First-principles data

## HfNb4MoN6 (space group R3, No. 146), P on the N site (P_N) (site 1 of 2), 1 in 24
HSE06 hybrid DFT results
remark: doubtful: it includes the strain energy of another functional's geometry
substitution energy: 3.63 eV

## Ba2Sr3Ga5Sn (space group P-6m2, No. 187), As on the Sn site (As_Sn), 1 in 4
HSE06 hybrid DFT results
remark: doubtful
substitution energy: -0.63 eV

## Pt2NiGa (space group P4/mmm), Sn substituting for Ga, 1 in 8
optB86b-vdW results
remark: doubtful: it includes the strain energy of another functional's geometry
substitution energy: 0.37 eV

## Ta2Nb4CN5 (space group P-6m2), P substituting for N (site 1 of 3), 1 in 20
HSE06 hybrid DFT results
substitution energy: 2.90 eV

## Mn2FeSi (space group I4/mmm, No. 139), Bi on the Si site (Bi_Si), 1 in 8
GGA-PBEsol results
remark: doubtful
substitution energy: 4.11 eV

## D022 HfGa3, Sn on the Ga site (Sn_Ga) (site 2 of 2), 1 in 27
r2SCAN meta-GGA results
substitution energy: 0.40 eV

## La2Zn5Sn (space group P21/m, No. 11), Ba on the La site (Ba_La) (15-fold site), 1 in 8
GGA-PBEsol results
substitution energy: 1.26 eV

## NbAs2 (space group C2/m), Bi substituting for As (8-fold site), 1 in 24
PET-OMAD-S (machine-learned potential) results
substitution energy: 1.42 eV

## V4SiSb2 (space group C2/c, No. 15), Ga on the Si site (Ga_Si), 1 in 4
HSE06 hybrid DFT results
substitution energy: 1.31 eV

## Nb4W2C5 (space group C2, No. 5), Se on the C site (Se_C) (site 4 of 5), 1 in 15
HSE06 hybrid DFT results
remark: doubtful: it includes the strain energy of another functional's geometry
substitution energy: 3.27 eV

## BaSi2 (space group R-3m, No. 166), Sr on the Ba site (Sr_Ba), 1 in 8
BLYP results
remark: doubtful: it includes the strain energy of another functional's geometry
substitution energy: -0.12 eV

## AgBC4N4 (space group P-43m), Cu substituting for B, 1 in 4
HSE06 hybrid DFT results
substitution energy: 4.31 eV

## Cs2Sb2Al2O7 (space group P-3m1, No. 164), Ba on the Cs site (Ba_Cs), 1 in 6
r2SCAN meta-GGA results
substitution energy: -0.15 eV

## Mg2Ir5B2As (space group P4/mbm), F substituting for B, 1 in 12
GGA-PBEsol results
remark: doubtful
substitution energy: 1.54 eV

## SnGe5Si2 (space group Amm2), C substituting for Si, 1 in 8
OFR2 results
remark: doubtful: it includes the strain energy of another functional's geometry
substitution energy: 2.00 eV

## Sc5Co2Ag (space group Fmmm, No. 69), Cd on the Ag site (Cd_Ag), 1 in 4
HSE06 hybrid DFT results
substitution energy: 0.12 eV